Task: estimate the r²SCAN result for an interstitial F atom complexed with an interstitial O atom in zincblende Si₀.₅Ge₀.₅ (an ordered alloy, charge +1, Cs symmetry, local vibrational mode: the 4th highest of 5, in a phonon gap) (remark: its lab check passed, but had no case like this).
Answer: ν_harm(¹⁸O) − ν_harm(¹⁶O) for isotopic substitution of the defect O -0.3 cm⁻¹ and isotopic shift Δν in the harmonic approximation (³⁰Si relative to ²⁸Si at a site 1.61 Å from the O of the defect) -4.0 cm⁻¹

Q: What does r²SCAN give for a substitutional Si impurity at the As site complexed with a substitutional Te impurity at the As site in cubic gallium arsenide (charge 0, Cs symmetry, local vibrational mode: the highest of 3)?
A: The ²⁸Si→³⁰Si isotope shift of the harmonic frequency for the defect's Si atom is -10.8 cm⁻¹.

Task: estimate the r²SCAN result for a C-on-Si antisite defect complexed with a substitutional vanadium impurity at the Si site in 4H-silicon carbide [No. 186] (4H polytype, charge 0, C1 symmetry, local vibrational mode: the 5th highest of 6, mostly of atoms other than the defect's C, in a phonon gap) (remark: its lab check passed, but had no case like this).
Answer: harmonic vibrational frequency shift on substituting ¹³C for the defect's ¹²C -1.0 cm⁻¹ and harmonic isotope shift ν(¹³C) − ν(¹²C) for one C neighbor 1.69 Å from the defect's C -12.3 cm⁻¹

Q: What does r²SCAN give for Ta on Zr's site next to interstitial H in monoclinic ZrO2 [P21/c] (charge -1, C1 symmetry, local vibrational mode: the highest of 3, mainly a stretch of Ta-H)?
A: The H→D isotope shift of the defect's harmonic vibrational frequency is -499.8 cm⁻¹ and the ratio of harmonic wavenumbers before and after replacing the H atom in the defect with deuterium is 1.406.

Task: estimate the r²SCAN result for Mg on Ga's site next to interstitial H in zinc-blende GaP [F-43m] (charge 0, Cs symmetry, local vibrational mode: the 3rd highest of 6) (remark: the cell may be too small).
Answer: H→D isotope shift of the defect's harmonic vibrational frequency -5.1 cm⁻¹, ratio of harmonic wavenumbers before and after replacing the H atom in the defect with deuterium 1.011 and harmonic isotopic frequency shift on replacing ²⁴Mg with ²⁶Mg at the defect's Mg site -8.6 cm⁻¹

Task: estimate the r²SCAN result for N on a lattice site complexed with an interstitial O atom in diamond-cubic germanium [No. 227] (at the measured lattice, charge 0, C1 symmetry, local vibrational mode: the 4th highest of 4) (remark: the cell may be too small).
Answer: ν_harm(¹⁸O) − ν_harm(¹⁶O) for isotopic substitution of the defect O -13.0 cm⁻¹ and harmonic ¹⁴N → ¹⁵N isotope shift for the defect N atom -0.4 cm⁻¹

Task: estimate the r²SCAN result for an interstitial H atom in cubic zinc telluride (charge -1, C2v symmetry, local vibrational mode: the highest of 4, an asymmetric Zn-H-Zn stretch).
Answer: H→D isotope shift of the defect's harmonic vibrational frequency -400.0 cm⁻¹ and ratio of harmonic wavenumbers before and after replacing the H atom in the defect with deuterium 1.410

Task: estimate the r²SCAN result for a substitutional Si impurity at the Y site complexed with an O self-interstitial in cubic yttria (charge +1, C1 symmetry, local vibrational mode: the 4th highest of 5) (remark: its lab check passed, but had no case like this).
Answer: ²⁸Si→³⁰Si isotope shift of the harmonic frequency for the defect's Si atom -3.5 cm⁻¹

Q: What does r²SCAN give for B on Ga's site next to Mn on Ga's site in wurtzite GaN [P63mc] (charge -1, C1 symmetry, local vibrational mode: the 2nd highest of 7) (remark: may lie within the host's longitudinal optical band)?
A: The change in harmonic wavenumber when the defect's boron-11 atom is replaced by boron-10 is 11.4 cm⁻¹.

Task: estimate the r²SCAN result for a Ca monovacancy complexed with an interstitial H atom in cubic calcium fluoride [No. 225] (charge -1, C2v symmetry, local vibrational mode: the 2nd highest of 4, an asymmetric F-H-F stretch).
Answer: H→D isotope shift of the defect's harmonic vibrational frequency -347.1 cm⁻¹ and ratio of harmonic wavenumbers before and after replacing the H atom in the defect with deuterium 1.379

Task: estimate the r²SCAN result for a substitutional Si impurity at the In site complexed with an In monovacancy in bixbyite indium(III) oxide [No. 206] (charge -2, C1 symmetry, local vibrational mode: the 2nd highest of 4) (remark: its lab check passed, but had no case like this).
Answer: ²⁸Si→³⁰Si isotope shift of the harmonic frequency for the defect's Si atom -4.0 cm⁻¹

Task: estimate the r²SCAN result for a substitutional N impurity at the O site complexed with a substitutional Zn impurity at the Sn site in cassiterite (tin dioxide) (charge +2, C1 symmetry, local vibrational mode: the highest of 2 found about its light atoms) (remark: its lab check passed, but had no case like this).
Answer: harmonic ¹⁴N → ¹⁵N isotope shift for the defect N atom -18.9 cm⁻¹ and harmonic isotopic shift on replacing ¹⁶O with ¹⁸O at a site 1.36 Å from the defect's N -17.1 cm⁻¹